| Formula | Symmetry | Theory | Result |
|---|---|---|---|
| Li3NbO4 | Pmn21, orthorhombic | G0W0 with the Bethe-Salpeter equation (from r²SCAN) | energy of the lowest direct exciton by G0W0 and the Bethe-Salpeter equation 5.95 eV; computed binding energy of the exciton that the optical gap counts 2.42 eV |
| Li3AuC4 | C2/m, monoclinic | G0W0 with the Bethe-Salpeter equation (from r²SCAN) | energy of the lowest direct exciton by G0W0 and the Bethe-Salpeter equation 4.21 eV; computed binding energy of the exciton that the optical gap counts 0.63 eV |
| cristobalite-type BPO4 | I-4, tetragonal | G0W0 with the Bethe-Salpeter equation (from r²SCAN) | energy of the lowest direct exciton by G0W0 and the Bethe-Salpeter equation 10.26 eV; computed binding energy of the exciton that the optical gap counts 1.28 eV |
| NaAg2TaTe4 | P-42m, tetragonal | G0W0 with the Bethe-Salpeter equation (from r²SCAN) | energy of the lowest direct exciton by G0W0 and the Bethe-Salpeter equation 1.95 eV; computed binding energy of the exciton that the optical gap counts 0.43 eV |
| KLaTi2O6 | P4/mmm, tetragonal | G0W0 with the Bethe-Salpeter equation (from r²SCAN) | energy of the lowest direct exciton by G0W0 and the Bethe-Salpeter equation 3.56 eV; computed binding energy of the exciton that the optical gap counts 0.22 eV |
| NaIn4Br5 | Immm | G0W0 with the Wannier-Mott model (from r²SCAN) | energy of the lowest direct exciton by G0W0 and the Bethe-Salpeter equation 2.29 eV |
| RbGeH3 | P21/m, monoclinic | G0W0 with the Bethe-Salpeter equation (from r²SCAN) | energy of the lowest direct exciton by G0W0 and the Bethe-Salpeter equation 3.96 eV; computed binding energy of the exciton that the optical gap counts 0.60 eV |
| ThTiO4 | I41/amd, tetragonal | G0W0 with the Bethe-Salpeter equation (from r²SCAN) | energy of the lowest direct exciton by G0W0 and the Bethe-Salpeter equation 5.48 eV; computed binding energy of the exciton that the optical gap counts 0.90 eV |
| SrB2O3F2 | P21 | G0W0 with the Bethe-Salpeter equation (from r²SCAN) | energy of the lowest direct exciton by G0W0 and the Bethe-Salpeter equation 10.43 eV; computed binding energy of the exciton that the optical gap counts 1.01 eV |
| C2 hydrogen hydrate (H2·H2O) | P41212, tetragonal | G0W0 with the Bethe-Salpeter equation (from r²SCAN) | energy of the lowest direct exciton by G0W0 and the Bethe-Salpeter equation 9.13 eV; computed binding energy of the exciton that the optical gap counts 3.03 eV |
| K2Ni(O2)2 | Immm | G0W0 with the Bethe-Salpeter equation (from r²SCAN) | energy of the lowest direct exciton by G0W0 and the Bethe-Salpeter equation 0.95 eV; binding energy of the lowest singlet exciton on G0W0's levels 3.62 eV |
| CsGeH3 | P21/m, monoclinic | G0W0 with the Bethe-Salpeter equation (from r²SCAN) | energy of the lowest direct exciton by G0W0 and the Bethe-Salpeter equation 3.97 eV; computed binding energy of the exciton that the optical gap counts 0.69 eV |
| Ba2ZnB6O12 | R-3 | G0W0 with the Bethe-Salpeter equation (from r²SCAN) | energy of the lowest direct exciton by G0W0 and the Bethe-Salpeter equation 7.22 eV; computed binding energy of the exciton that the optical gap counts 1.27 eV |
| MoSi2N4 | P63/mmc, hexagonal | G0W0 with the Wannier-Mott model (from r²SCAN) | energy of the lowest direct exciton by G0W0 and the Bethe-Salpeter equation 2.59 eV |
| Ca2ZrSi4O12 | P21/m | G0W0 with the Bethe-Salpeter equation (from r²SCAN) | energy of the lowest direct exciton by G0W0 and the Bethe-Salpeter equation 6.78 eV; computed binding energy of the exciton that the optical gap counts 1.49 eV |
| LiLa2HO3 | Immm, orthorhombic | G0W0 with the Bethe-Salpeter equation (from r²SCAN) | energy of the lowest direct exciton by G0W0 and the Bethe-Salpeter equation 4.29 eV; computed binding energy of the exciton that the optical gap counts 0.34 eV |